DFT results

Formula & System & Theory & Remark & Result \\
\hline
pristine W(110) & reaction SiH3(NiPr2) → SiH2(NiPr2)* + H* (SiH3(NiPr2) = (diisopropylamino)silane) at a full inhibitor layer of aniline (bound by aniline → C6H6N* + ½ H2; 2.7 per nm²), less one molecule per cell,, surface cell area 1.48 nm² & rev-vdW-DF2//r2SCAN+rVV10 & not checked against measurements & transition-state energy relative to the separated reactants -3.19 eV; activation barrier from the adsorbed state 0.15 eV; ΔE, separated reactants → adsorbed products -3.32 eV \\
aminated (001) surface of monoclinic HfO$_2$ with bridging NH$_2$ and OH densities of 3.8 and 3.8 nm⁻², respectively & reaction O-H* + MoCl5 → O-MoCl4* + HCl, surface cell area 1.06 nm² & HSE06-D3(BJ)//r2SCAN+rVV10 & r2SCAN+rVV10 missed its lab check on barriers; the slab has a lower form & transition-state energy relative to the separated reactants -1.54 eV; largest on-path barrier, referenced to a local minimum along the path 1.13 eV \\
bare Ru(0001) & reaction Hf(NMe2)4 → Hf(NMe2)3* + NMe2* (Hf(NMe2)4 = tetrakis(dimethylamido)hafnium) at a full inhibitor layer of butylsilane (bound by SiH3(nBu) → SiC4H10* + H2; 6.3 per nm²), less one molecule per cell,, 1.57 nm² cell & optB88-vdW//r2SCAN+rVV10 & not checked against measurements; a surface atom is drawn up, over an unknown barrier; from a constrained structure, not a true saddle; the reference layer relaxed to a lower form & transition-state energy relative to the separated reactants 5.94 eV; activation barrier from the adsorbed state 6.78 eV; ΔE$_{TS}$ = E$_{TS}$(with inhibitor) − E$_{TS}$(without inhibitor), best site on each surface 8.50 eV \\
bare TiN(100) & reaction Ru(tmm)(CO)3 → Ru(tmm)(CO)2* + CO* (Ru(tmm)(CO)3 = tricarbonyl(trimethylenemethane)ruthenium) at a full inhibitor layer of 1,3-dimethylimidazol-2-ylidene (bound by IMe → C5H7N2* + ½ H2; 3.4 per nm²), 1.78 nm² cell & r2SCAN+rVV10 & not checked against measurements; an unconfirmed saddle; its electronic state is in doubt & transition-state energy relative to the separated reactants 0.36 eV; activation barrier from the adsorbed state 1.09 eV; ΔE$_{TS}$ = E$_{TS}$(with inhibitor) − E$_{TS}$(without inhibitor), best site on each surface 1.13 eV \\